{"formula": "triclinic Ca₂MoN₃(0 0 1)", "sg": "P-1", "case": "thickness t = 11.8 Å", "xc": "r2SCAN+D3(BJ)", "calculated energy gap [eV]": 1.60}
{"formula": "2H-WSe₂", "sg": "P6₃/mmc", "xc": "HSE06+D3(BJ)", "calculated energy gap [eV]": 1.50, "lab value": "band gap 1.16 eV (single crystal, indirect, photocurrent spectroscopy)"}
{"formula": "YPd₂Sb", "case": "(11-20)-oriented film, ca. 11 Å thick, in the ordered crystal's own setting", "xc": "DFT (r2SCAN)", "E_vac − E_F [eV]": 4.07}
{"formula": "Sn6GeO8", "sg": "P63mc", "case": "neutral O vacancy (site 4 of 4), 30-atom cell, from the pure elements", "xc": "MACE-MPA-0 (machine-learned potential)", "defect formation enthalpy ΔH_f [eV]": 3.68}
{"formula": "tetragonal VNi₂Al", "sg": "P4/mmm", "xc": "hybrid DFT (HSE06)", "mean density of states in a window of roughly ±0.4 eV centred on E_F [states/eV per atom]": 0.623}
{"formula": "monoclinic CaTlBr₃", "sg": "P2₁/m", "xc": "HISS+SOC", "electron effective mass m* [m0]": 0.68}
{"formula": "hexagonal Y₄InSnC₂", "sg": "P-6m2", "case": "silicon substituting for indium (Si_In), 1-in-4 replacement", "xc": "DFT (r2SCAN)", "remark": "doubtful", "energy of substitution [eV]": 0.20}
{"formula": "rhombohedral VSnO₂", "sg": "R-3m", "xc": "DFT-PBEsol", "average volume per atom [Å³/atom]": 13.3}
{"formula": "orthorhombic ZnGeO₃", "sg": "Pnma", "case": "bismuth substituting for germanium (Bi_Ge), 1-in-8 replacement", "xc": "r2SCAN+D3(BJ)", "remark": "doubtful: the k-mesh, or the interpolation on it, may be too coarse", "total magnetic moment per cell [μB]": 0.926}
{"formula": "rhombohedral Ca₂IrB", "sg": "R3m", "case": "neutral vacancy on the calcium sublattice (V_Ca) (site 2 of 2), 28-atom supercell", "xc": "DFT (r2SCAN)", "avg. 1NN radial relaxation around the defect (+ outward, − inward) [Å]": 0.001, "maximum atomic displacement in the host lattice [Å]": 0.084}
{"formula": "monoclinic CoNi₂(1 1 0)", "sg": "C2/c", "case": "thickness t = 10.6 Å", "xc": "DFT-PBEsol", "net magnetic moment μ [μB/atom]": 1.01}
{"formula": "Pb5STeSe3", "sg": "Imm2", "xc": "GFN1-xTB (tight binding)", "frequency of the highest optical mode at Γ in the computed cell [cm^-1]": 260.8}